## elementary step AlHBr2* + * → AlBr2* + H* on Mo(110)
harmonic transition-state theory on optB88-vdW//rev-vdW-DF2 results
remark: the same calculation in rev-vdW-DF2 missed its lab check on barriers
log10 of the forward rate constant in s⁻¹ (200 °C): 12.4
log10 of the forward rate constant in s⁻¹ (300 °C): 12.6
log10 of the forward rate constant in s⁻¹ (400 °C): 12.7
log10 of the backward rate constant in s⁻¹ (300 °C, per site at unit coverages): 11.8
log10 of the reaction probability per collision from the gas (300 °C): 0.0

## reaction of adsorbed RhCl(PF3)2 with adsorbed AlH2 to form adsorbed Rh(PF3)2 and AlH2Cl on Rh(111)
harmonic transition-state theory on optB88-vdW//rev-vdW-DF2 results
remark: the same calculation in rev-vdW-DF2 missed its lab check on barriers; a bond is so stretched that an adsorbate may be little more than its pieces
log10 of the forward rate constant in s⁻¹ (200 °C, per site at unit coverages): 10.9
log10 of the forward rate constant in s⁻¹ (300 °C, per site at unit coverages): 11.2
log10 of the forward rate constant in s⁻¹ (400 °C, per site at unit coverages): 11.5
log10 of the backward rate constant in s⁻¹ (300 °C, per site at unit coverages): 4.6

## reaction Ru(cod)(CO)2* → Ru(CO)2* + cod* on Ru(0001), cod: 1,5-cyclooctadiene
harmonic transition-state theory on RPBE//rev-vdW-DF2 results
remark: a much lower path may exist; DFT didn't follow the whole path; the saddle is mainly another motion than the bond's breaking
log10 of the forward rate constant in s⁻¹ (200 °C): -7.8
log10 of the forward rate constant in s⁻¹ (300 °C): -3.9
log10 of the forward rate constant in s⁻¹ (400 °C): -1.2
log10 of the backward rate constant in s⁻¹ (300 °C, per site at unit coverages): 1.3

## elementary step CFO* + * → CF* + O* on Ir(111)
harmonic transition-state theory on rev-vdW-DF2 results
remark: this method missed its lab check on barriers
log10 of the forward rate constant in s⁻¹ (200 °C): -5.7
log10 of the forward rate constant in s⁻¹ (300 °C): -2.5
log10 of the forward rate constant in s⁻¹ (400 °C): -0.2
log10 of the backward rate constant in s⁻¹ (300 °C, per site at unit coverages): -2.3

## the reaction SiH2F2* → SiH2F* + F* on Si-terminated hexagonal MoSi2(10-11)
harmonic transition-state theory on r2SCAN+rVV10//rev-vdW-DF2 results
remark: the same calculation in rev-vdW-DF2 missed its lab check on barriers
log10 of the forward rate constant in s⁻¹ (200 °C): 3.2
log10 of the forward rate constant in s⁻¹ (300 °C): 4.6
log10 of the forward rate constant in s⁻¹ (400 °C): 5.6
log10 of the reaction probability per collision from the gas (300 °C): -8.4

## CH4* → CH3* + H* on the Si-terminated C54-TiSi2(111) surface
harmonic transition-state theory on rev-vdW-DF2 results
remark: this method missed its lab check on barriers
log10 of the forward rate constant in s⁻¹ (200 °C): -3.8
log10 of the forward rate constant in s⁻¹ (300 °C): -1.5
log10 of the forward rate constant in s⁻¹ (400 °C): 0.1
log10 of the backward rate constant in s⁻¹ (300 °C, per site at unit coverages): 2.2
log10 of the reaction probability per collision from the gas (300 °C): -12.9

## elementary step C2H2* → 2CH* on the Pt(111) surface
harmonic transition-state theory on r2SCAN+rVV10//rev-vdW-DF2 results
remark: the same calculation in rev-vdW-DF2 missed its lab check on barriers; no saddle, as the path falls straight to the products
log10 of the forward rate constant in s⁻¹ (200 °C): 3.8
log10 of the forward rate constant in s⁻¹ (300 °C): 5.3
log10 of the forward rate constant in s⁻¹ (400 °C): 6.5
log10 of the backward rate constant in s⁻¹ (300 °C, per site at unit coverages): -1.8
log10 of the reaction probability per collision from the gas (300 °C): 0.0

## MoO(NH2)* dissociation to MoO* + NH2* on β-Mo2N(001) (Mo/N termination)
harmonic transition-state theory on RPBE//rev-vdW-DF2 results
log10 of the forward rate constant in s⁻¹ (200 °C): -1.2
log10 of the forward rate constant in s⁻¹ (300 °C): 1.3
log10 of the forward rate constant in s⁻¹ (400 °C): 3.0
log10 of the backward rate constant in s⁻¹ (300 °C, per site at unit coverages): 11.8

## the reaction SiHCH2CHCH2* → CH2CHCH2* + SiH* on Si-terminated IrSi(011) (axes b < a < c)
harmonic transition-state theory on rev-vdW-DF2 results
remark: this method missed its lab check on barriers
log10 of the forward rate constant in s⁻¹ (200 °C): 7.1
log10 of the forward rate constant in s⁻¹ (300 °C): 8.4
log10 of the forward rate constant in s⁻¹ (400 °C): 9.3
log10 of the backward rate constant in s⁻¹ (300 °C, per site at unit coverages): 9.0

## reaction RhCp(CO)* → Rh(Cp)* + CO* on Al/Rh-terminated RhAl(110)
harmonic transition-state theory on r2SCAN+rVV10//rev-vdW-DF2 results
remark: the same calculation in rev-vdW-DF2 missed its lab check on barriers
log10 of the forward rate constant in s⁻¹ (200 °C): 7.6
log10 of the forward rate constant in s⁻¹ (300 °C): 8.5
log10 of the forward rate constant in s⁻¹ (400 °C): 9.2
log10 of the backward rate constant in s⁻¹ (300 °C, per site at unit coverages): 7.3

## the reaction NH3* + I* → NH2* + HI* on Al/Ni-terminated NiAl(110)
harmonic transition-state theory on r2SCAN+rVV10//rev-vdW-DF2 results
remark: the same calculation in rev-vdW-DF2 missed its lab check on barriers
log10 of the forward rate constant in s⁻¹ (200 °C, per site at unit coverages): -9.4
log10 of the forward rate constant in s⁻¹ (300 °C, per site at unit coverages): -5.7
log10 of the forward rate constant in s⁻¹ (400 °C, per site at unit coverages): -3.1
log10 of the backward rate constant in s⁻¹ (300 °C, per site at unit coverages): 9.7

## conversion of adsorbed CH3N(C)CH2CN(CH2)CH3 and adsorbed oxygen into adsorbed CH3N(C)CH2CN(CH)CH3 and adsorbed OH on Ni(111)
harmonic transition-state theory on RPBE//rev-vdW-DF2 results
log10 of the forward rate constant in s⁻¹ (200 °C, per site at unit coverages): 0.9
log10 of the forward rate constant in s⁻¹ (300 °C, per site at unit coverages): 3.1
log10 of the forward rate constant in s⁻¹ (400 °C, per site at unit coverages): 4.7
log10 of the backward rate constant in s⁻¹ (300 °C, per site at unit coverages): 3.6

## the reaction SiCl3OCH(CH2N(CH3)2)(CH3)* → SiCl2OCH(CH2N(CH3)2)(CH3)* + Cl* on Si-terminated NiSi2(111)
harmonic transition-state theory on rev-vdW-DF2 results
remark: this method missed its lab check on barriers
log10 of the forward rate constant in s⁻¹ (200 °C): 6.4
log10 of the forward rate constant in s⁻¹ (300 °C): 7.4
log10 of the forward rate constant in s⁻¹ (400 °C): 8.1
log10 of the backward rate constant in s⁻¹ (300 °C, per site at unit coverages): -0.6
log10 of the reaction probability per collision from the gas (300 °C): -2.1

## elementary step *NH → *H + *N on the Ni/Si-terminated (111) surface of NiSi
harmonic transition-state theory on RPBE//rev-vdW-DF2 results
log10 of the forward rate constant in s⁻¹ (200 °C): -1.1
log10 of the forward rate constant in s⁻¹ (300 °C): 1.4
log10 of the forward rate constant in s⁻¹ (400 °C): 3.1
log10 of the backward rate constant in s⁻¹ (300 °C, per site at unit coverages): 2.3

## elementary step SiHCl2* + * → SiCl2* + H* on W(110)
harmonic transition-state theory on r2SCAN+rVV10//rev-vdW-DF2 results
remark: the same calculation in rev-vdW-DF2 missed its lab check on barriers; further bonds break past the saddle
log10 of the forward rate constant in s⁻¹ (200 °C): 12.6
log10 of the forward rate constant in s⁻¹ (300 °C): 12.8
log10 of the forward rate constant in s⁻¹ (400 °C): 12.9
log10 of the backward rate constant in s⁻¹ (300 °C, per site at unit coverages): 10.4

## reaction TaH3(cyclo[CCHCHCHCH])(Cp)* → TaH3(Cp)* + cyclo[CCHCHCHCH]* on Si-terminated TaSi2(10-12)
harmonic transition-state theory on rev-vdW-DF2 results
remark: this method missed its lab check on barriers; the barrier may be too low, as DFT didn't follow the whole path
log10 of the forward rate constant in s⁻¹ (200 °C): 6.5
log10 of the forward rate constant in s⁻¹ (300 °C): 7.7
log10 of the forward rate constant in s⁻¹ (400 °C): 8.5

## NH3(a) + F(a) → NH2(a) + HF(a) on θ-CuAl2(001) (Al-terminated)
harmonic transition-state theory on optB88-vdW//rev-vdW-DF2 results
remark: the same calculation in rev-vdW-DF2 missed its lab check on barriers
log10 of the forward rate constant in s⁻¹ (200 °C, per site at unit coverages): -5.4
log10 of the forward rate constant in s⁻¹ (300 °C, per site at unit coverages): -2.4
log10 of the forward rate constant in s⁻¹ (400 °C, per site at unit coverages): -0.2
log10 of the backward rate constant in s⁻¹ (300 °C, per site at unit coverages): 8.3

## the reaction AlH* → Al* + H* on Al/Ir-terminated IrAl(110)
harmonic transition-state theory on RPBE//rev-vdW-DF2 results
remark: an earlier saddle may be higher; only an estimate, as no saddle converged
log10 of the forward rate constant in s⁻¹ (200 °C): 8.2
log10 of the forward rate constant in s⁻¹ (300 °C): 9.1
log10 of the forward rate constant in s⁻¹ (400 °C): 9.7
log10 of the backward rate constant in s⁻¹ (300 °C, per site at unit coverages): 9.0

## CC(O)CHC(CF2)O(ads) → CHC(CF2)O(ads) + CCO(ads) on Cu(111)
harmonic transition-state theory on r2SCAN+rVV10//rev-vdW-DF2 results
remark: the same calculation in rev-vdW-DF2 missed its lab check on barriers; a lower path, on which other bonds change too, may exist
log10 of the forward rate constant in s⁻¹ (200 °C): 6.1
log10 of the forward rate constant in s⁻¹ (300 °C): 7.4
log10 of the forward rate constant in s⁻¹ (400 °C): 8.3
log10 of the backward rate constant in s⁻¹ (300 °C, per site at unit coverages): 3.7